First-principles data

Calculations on Co_Ta in hexagonal Ta2N in P-31m (1 in 18) with DFT-HSE06 yield a near-Fermi-level density of states (DOS, window half-width ≈ 0.4 eV) of 0.258 states/eV per atom, a spin polarization around the Fermi energy of -2.94 %, a total magnetization of the cell of 2.752 μ_B and a highest spin moment of any atom of 2.308 μ_B.
Calculations on Nb4CoAg2 in Cmmm with SOGGA11 yield a near-Fermi-level density of states (DOS, window half-width ≈ 0.4 eV) of 1.102 states/eV per atom and a ΔH_mix relative to Nb4Co3 (P6/mmm) and Nb4Ag3 (P6/mmm) of 60.66 meV/atom.